DFT results

Within DFT-PBEsol, M'-type yttrium tantalate(010) (5.4 Å thick film) is found to have a surface energy σ of 0.68 J/m2.

C$_{2}$GeSi$_{5}$(11$\bar{2}$0) (R3m) (4.9 Å thick film) was studied in PBE+D3(BJ) (remark: doubtful: it includes the strain energy of another functional's geometry), where its surface energy σ equals 1.27 J/m2.

AlN$_{3}$Sc$_{2}$(10$\bar{1}$0) (P$\bar{3}$m1) (10.8 Å thick film) was studied in PET-MAD-S 1.6 (machine-learned potential), where its surface energy σ equals 3.48 J/m2.

AsGaInP(11$\bar{2}$0) (P3m1) (6.1 Å thick film) was studied in SevenNet-0+D3(BJ) (machine-learned potential), where its surface energy σ equals 0.67 J/m2.

Within vdW-DF-cx, the (100) surface of HfO2 (P42/nmc) (3.6 Å film) (remark: doubtful: it includes the strain energy of another functional's geometry) is found to have a surface energy σ of 1.29 J/m2.

trirutile-type Bi$_{2}$MgO$_{6}$(100) (9.7 Å thick film) was studied in DFT-PBEsol, where its surface energy σ equals 1.04 J/m2.

Within DFT-PBEsol, Cd$_{2}$Sb$_{2}$Sr(11$\bar{2}$0) (P$\bar{3}$m1) (7.2 Å thick film) (remark: doubtful: it includes the strain energy of another functional's geometry) is found to have a surface energy σ of 0.61 J/m2.

Within DFT (LDA), AsGa$_{5}$N$_{2}$P$_{2}$(11$\bar{2}$0) (R3m) (3.6 Å thick film) is found to have a surface energy σ of 0.47 J/m2.

Within WC, the (110) surface of Li2AuGa (F-43m) (8.7 Å film) (remark: doubtful: it includes the strain energy of another functional's geometry) is found to have a surface energy σ of 0.98 J/m2.

IrPd$_{3}$(010) (P2$_{1}$/m) (7.7 Å thick film) was studied in DFT (LDA) (remark: doubtful: it includes the strain energy of another functional's geometry), where its surface energy σ equals 2.45 J/m2.

The (11-20) surface of PtNiAl3 (P3m1) (6.2 Å film) was studied in DFT-PBE, where its surface energy σ equals 1.49 J/m2.

AuCu$_{3}$Sn$_{4}$(010) (C2/m) (4.2 Å thick film) was studied in DFT-PBEsol, where its surface energy σ equals 0.88 J/m2.

rock-salt titanium carbide(001) (Fm$\bar{3}$m) (12.9 Å thick film) was studied in PET-MAD-S 1.6 (machine-learned potential), where its surface energy σ equals 1.99 J/m2. Measurements on TiC (Fm-3m) find a mean surface energy of 1.19 J/m² (face).

chalcopyrite-type zinc tin antimonide(110) (4.4 Å thick film) was studied in optB88-vdW (remark: doubtful: it includes the strain energy of another functional's geometry), where its surface energy σ equals 0.53 J/m2.

B2 cobalt aluminide(110) (Pm$\bar{3}$m) (10.0 Å thick film) was studied in MACE-MPA-0 (machine-learned potential), where its surface energy σ equals 2.10 J/m2.

Within PET-MAD-S 1.6+D3(BJ) (machine-learned potential), AlIn$_{4}$P$_{3}$Sb$_{2}$(11$\bar{2}$0) (R3m) (4.3 Å thick film) is found to have a surface energy σ of 0.60 J/m2.

Within MACE-MPA-0 (machine-learned potential), GaMgO$_{4}$Sc(11$\bar{2}$0) (R3m) (6.6 Å thick film) is found to have a surface energy σ of 1.07 J/m2.

FeB-type manganese monoboride(001) (8.1 Å thick film) was studied in DFT-PBE (remark: doubtful: it includes the strain energy of another functional's geometry), where its surface energy σ equals 3.25 J/m2.

CdMg$_{10}$Pb(10$\bar{1}$0) (P$\bar{6}$2m) (14.3 Å thick film) was studied in DFT (LDA) (remark: doubtful: it includes the strain energy of another functional's geometry), where its surface energy σ equals 0.89 J/m2.

The (0001) surface of rhombohedral LaOF (R-3m) (20.1 Å film) was studied in PW91 (remark: doubtful: it includes the strain energy of another functional's geometry), where its surface energy σ equals 0.79 J/m2.

Within r²SCAN+rVV10, a (110) slab of tiemannite (mercury selenide) (8.7 Å thick film) (remark: doubtful: it includes the strain energy of another functional's geometry) is found to have a surface energy σ of 0.27 J/m2.

Within DFT-PBE, cubic zinc telluride(110) (13.1 Å thick film) is found to have a surface energy σ of 0.24 J/m2. In the lab, it shows a surface energy of 0.56 J/m² ((110) face, fracture energy, fracture experiments).

Al$_{2}$PSb(11$\bar{2}$0) (R3m) (18.5 Å thick film) was studied in r²SCAN+D3(BJ), where its surface energy σ equals 0.76 J/m2.

Within DFT-r2SCAN, Cl$_{2}$KNa(11$\bar{2}$0) (R$\bar{3}$m) (10.6 Å thick film) (remark: doubtful: it includes the strain energy of another functional's geometry) is found to have a surface energy σ of 0.31 J/m2.

The (001) surface of Hf2TiC3 (Immm) (19.1 Å film) was studied in PW91 (remark: doubtful: it includes the strain energy of another functional's geometry), where its surface energy σ equals 3.51 J/m2.

The (110) surface of rock-salt YN (Fm-3m) (5.1 Å film) was studied in DFT (LDA) (remark: doubtful: it includes the strain energy of another functional's geometry), where its surface energy σ equals 2.83 J/m2.

Within DFT-PBEsol, MnMo(010) (Cmmm) (4.2 Å thick film) is found to have a surface energy σ of 2.93 J/m2.

Within rVV10, FeB-type hafnium monosilicide(100) (13.8 Å thick film) (remark: doubtful: it includes the strain energy of another functional's geometry) is found to have a surface energy σ of 2.58 J/m2.

WC-type niobium nitride(11$\bar{2}$0) (7.3 Å thick film) was studied in PET-MAD-S 1.6 (machine-learned potential), where its surface energy σ equals 3.31 J/m2.

Within DFT-PBEsol, ScSn$_{3}$(0001) (P6$_{3}$/mmc) (8.4 Å thick film) is found to have a surface energy σ of 0.47 J/m2.

Within optB88-vdW, AlAs$_{3}$Ga$_{2}$(010) (Imm2) (18.1 Å thick film) (remark: doubtful: it includes the strain energy of another functional's geometry) is found to have a surface energy σ of 0.74 J/m2.

The (0001) surface of hcp Cu (P63/mmc) (10.3 Å film) was studied in DFT-PBEsol, where its surface energy σ equals 1.63 J/m2. When Cu (Fm-3m) is measured, the mean surface energy is 1.67 J/m².